Calculated properties

* loss of one H atom from adsorbed CH3CHCH2 to the surface, forming CH3CHCH* and H*, on Al-terminated RuAl(100): rev-vdW-DF2 (remark: not checked against measurements) reaction energy (each species adsorbed separately) 0.48 eV